DFT results

SnSi3CGe3 (Cm), (010) surface, 3.8 Å film by DFT (PBEsol) => surface energy γ 0.89 J/m^2
TiBi2AlO6 (R-3), (11-20) surface, 11.1 Å film by r2SCAN meta-GGA => EA 3.20 eV
Na7W (Pm-3) by DFT (PBE) => average volume per atom 29.3 Å³/atom
MoAg (P2$_{1}$/m, #11) by MACE-MPA-0 (machine-learned potential) => wavenumber of the lowest-lying optical phonon at the Brillouin zone centre (negative if imaginary) 84.62 cm^-1